First-principles data

Crystal & Symmetry & System & Method & Remark & Hole mass (harmonic mean over directions) [m_e] \\
\hline
Ge1 N8 Sn5 & No. 6 & - & GGA-PBE & doubtful: the gap is so narrow that the bands may be inverted & 2.609 \\
Cd1 Nb1 O7 V1 Zn1 & No. 1 & -2% isotropic strain within the (001) plane & r2SCAN+rVV10 & - & 2.541 \\